Computed values

C3H8ClNO2 (P21/c) / r2SCAN + spin-orbit coupling / valence spin splitting 0.00 meV / valence spin splitting coefficient α 0.00 eV Å / conduction spin splitting 0.00 meV / conduction spin splitting coefficient α 0.00 eV Å